Simulation summary

The (C_i + P_Si) complex in 4H-silicon carbide (4H polytype, charge 0, spin 1/2, on the hexagonal site of Si, about Cs symmetry, nucleus: Si with 4 C at 1.83 to 1.89 Å, 3.62 Å from the atom with the most spin, mean of 2 alike) was studied in r2SCAN on HSE06 geometries, where its net spin within the atom's Voronoi cell equals 0.004 electrons.
The (V_N + Al_Si) complex in beta-silicon nitride (charge -1, spin 1/2, on the N site with 3 Si at a mean 1.73 Å, about Cs symmetry, nucleus: Si with 3 N at 1.75 to 1.76 Å, 3.02 Å from the atom with the most spin) was studied in DD-PBE0 on HSE06 geometries, where its net spin within the atom's Voronoi cell equals 0.264 electrons.
The (S_Si + C_Si) complex in diamond cubic silicon (charge +1, spin 1/2, about C3v symmetry, nucleus: Si with 4 Si at 2.35 to 2.36 Å, 4.01 Å from the atom with the most spin, mean of 3 alike) was studied in r2SCAN on HSE06 geometries (remark: sensitive to the k-mesh), where its net spin within the atom's Voronoi cell equals -0.001 electrons.
The (Ge_Si + Al_Si) complex in quartz (silicon dioxide) (space group P3221, no. 154) (charge 0, spin 1/2, about C1 symmetry, nucleus: Si with 4 O at 1.59 to 1.62 Å, 3.5 Å from the atom with the most spin) was studied in DD-PBE0 on HSE06 geometries (remark: HSE06, which gave the structure, may spread the hole too far), where its net spin within the atom's Voronoi cell equals -0.001 electrons.
Hf_i in baddeleyite-type hafnia (charge +3, spin 1/2, about C1 symmetry, nucleus: Hf with 7 O at 2.00 to 2.33 Å and 1 Hf at 2.56 Å, 2.56 Å from the atom with the most spin) was studied in r2SCAN on HSE06 geometries, where its net spin within the atom's Voronoi cell equals 0.303 electrons.
A vacancy of O next to interstitial H in HfZrO4 (space group Pc) (polar orthorhombic phase, Hf and Zr in alternate (001) planes, charge -2, spin 1/2, on the O site with 1 Hf and 2 Zr at a mean 2.11 Å, about C1 symmetry, nucleus: Zr with 1 H at 2.10 Å and 6 O at 2.10 to 2.75 Å, 3.17 Å from the atom with the most spin) was studied in r2SCAN on HSE06 geometries, where its net spin within the atom's Voronoi cell equals 0.276 electrons.
Within HSE06, the (H_i + O_N) complex in sinoite (disilicon dinitride oxide) (charge -1, spin 1/2, about C1 symmetry, nucleus: Si with 1 O at 1.76 Å, 3 N at 1.77 to 1.82 Å and 1 Si at 2.48 Å, with the most spin) (remark: this charge is never the stable one) is found to have a net spin within the atom's Voronoi cell of 0.309 electrons, a l = 0 projected spin population in the atom's PAW sphere of 0.049 electrons, a PAW-sphere p spin population of the atom of 0.074 electrons and a d-projected spin magnetization within the atom's PAW sphere of 0.027 electrons.